BaI2·2H2O (C2/c): calculated and measured properties

Formation energy: lab: -1218 kJ/mol for BaI2(H2O)2, or -1.403 eV/atom (formation enthalpy, monoclinic, 298 K) | calculated: r2SCAN+rVV10 -1.45 eV/atom; HSE06 -1.397 eV/atom; r²SCAN -1.425 eV/atom
Density: lab: 4.205 g/cm³ | calculated: HSE06 4.13 g/cm³; r2SCAN+rVV10 4.31 g/cm³; r²SCAN 4.18 g/cm³